Crystal, Space group, Functional, Excess of the smallest direct bandgap over the fundamental bandgap at the DD-r2SCANH level [eV]
monoclinic RbBSe₂, #15, DD-r2SCANH with spin-orbit coupling, 0.25
rhombohedral AlGeS₃, #148, DD-r2SCANH with spin-orbit coupling, 0.27
tetragonal Ta₃AgCa₂O₁₀, #119, DD-r2SCANH with spin-orbit coupling, 0.00
LaGeTaO6, P312, DD-r2SCANH with spin-orbit coupling, 0.00
orthorhombic Pt₃Rb₂Se₄, #69, DD-r2SCANH with spin-orbit coupling, 0.18
clinopyroxene ZnCaGe₂O₆, -, DD-r2SCANH with spin-orbit coupling, 0.16
hexagonal Al₂CaP₂, #194, DD-r2SCANH, 1.61
Li2ZnSe2, P3m1, DD-r2SCANH with spin-orbit coupling, 0.00
tetragonal Hg₂CsCl₅, #140, DD-r2SCANH with spin-orbit coupling, 0.00
GeF3, P-1, DD-r2SCANH with spin-orbit coupling, 0.30
rhombohedral SnNaBr₃, #161, DD-r2SCANH with spin-orbit coupling, 0.01
tetragonal Sn₂RbBr₅, #140, DD-r2SCANH with spin-orbit coupling, 0.21